Computed values

Ta2Rh3Ni3 (space group Pmmm), neutral Ta vacancy, 32-atom cell by PBEsol (remark: doubtful) -> total spin moment ms of the cell 2.199 μB
(110) RbCl₂F surface (space group P4/mmm), 11.2 Å thick by HSE06 -> E_surf 0.09 J/m^2
(110) chalcopyrite cadmium silicon diphosphide surface, 6.0 Å thick by r2SCAN -> E_surf 0.82 J/m^2
Na4GaI5 (space group C2/m) by HSE06 -> calculated lowest direct bandgap 4.020 eV
Bi6SeS5Te3 (space group Cm) by HSE06+D3 -> average bond length from Se to its 3 closest atoms 2.850 Å, average bond length from S to its 3 closest atoms 2.734 Å
Ni₉Hf₂Ca (space group R3̄m), neutral hafnium-on-nickel antisite defect (HfNi) (site 2 of 3), 36-atom host supercell by r2SCAN -> average outward breathing displacement of the defect's nearest neighbours 0.104 Å, displacement d_max of the most displaced host atom 0.236 Å
Hg3Zn5S8 (space group Pm), neutral S vacancy (site 2 of 8), 32-atom cell by HSE06 -> calculated largest Eg near the Fermi energy 1.970 eV, calculated energy separation between the highest filled and lowest empty states 1.970 eV
(112̄0) BiNiTe surface (space group P3m1), 8.0 Å thick by r2SCAN -> nearest-neighbor distance averaged over all atoms 2.507 Å, film thickness (nucleus to nucleus) 6.348 Å, shortest interatomic distance 2.428 Å
Pt₃RuSr₂Ge₄ (space group P4̄m2), gold at the platinum position (AuPt) (4-fold site), substitution level 1/9 by SOGGA11 -> substitutional energy 1.04 eV
(101̄0) pentacopper silicide surface (space group P6̄2m), 7.6 Å thick by r2SCAN (remark: doubtful) -> average DOS within approximately ±0.2 eV of the Fermi level 0.372 states/eV per atom
δ-strontium metasilicate by r²SCAN+rVV10 -> E_form -3.30 eV/atom; vs experimental value: SrSiO3 (C2/c): formation enthalpy -1633.9 kJ/mol (298 K)
Bi4S3Se3 (space group Pmc21), (010) surface, 11.5 Å film by r2SCAN -> E_surf 0.24 J/m^2
(0001) InPt₃ surface (space group P6₃/mmc), 11.5 Å thick by HSE06 -> calculated electronic band gap 0.00 eV; vs experimental value: bulk InPt3 (Cu3Au type, Pm-3m): band gap 0 eV (a metal, no gap)
NiSn, (11-20) film, about 14 Å thick, with Ge for the outermost Sn by HSE06 -> calculated electronic band gap 0.00 eV
LaPtAlO6 (space group P312), neutral Pt interstitial, 27-atom cell by PBEsol -> average DOS within approximately ±0.4 eV of the Fermi level 0.470 states/eV per atom
In₃Pt₂ (space group P3̄m1), hafnium at the indium position (HfIn) (11-fold site), 5.56% Hf-doped by HSE06 -> average DOS within approximately ±0.4 eV of the Fermi level 0.216 states/eV per atom
(101̄0) Al₃CuPd₂La₃ surface (space group P6̄2m), 12.5 Å thick by r2SCAN -> average DOS within approximately ±0.2 eV of the Fermi level 0.650 states/eV per atom
Ru₂NdCP (space group Cmcm) by PBEsol -> E_form -0.68 eV/atom
KSrBrI2 (space group Cmcm) by PBEsol -> compression modulus 16 GPa
NbRuCu (space group I4mm), (110) surface, 11.4 Å film by HSE06 -> calculated electronic band gap 0.00 eV
NiNb₈ (space group I4/mmm) by HSEsol -> average DOS within approximately ±0.2 eV of the Fermi level 0.732 states/eV per atom
Ti3CN2 (space group P4/nmm), (100) surface, 4.5 Å film by PBEsol -> average DOS within approximately ±0.2 eV of the Fermi level 0.434 states/eV per atom
(001) Pb₂STe surface (space group C2/m), 21.5 Å thick by HLE16 -> ionization potential 4.98 eV
Cs5CuAs2 (space group R-3m) by BEEF-vdW -> hole conductivity effective mass (directional harmonic mean) 0.847 m_0